Computed values

| compound | space group | case | method | computed bandgap [eV] |
|---|---|---|---|---|
| Ca4AgPd3Zn2 | C2 | - | r2SCAN | 0.0 |
| Sc2Zr2N3 (scandium zirconium nitride) | - | (001) thin film, roughly 11 angstroms thick, using the ordered phase's crystallographic axes | HSE06 | 0.0 |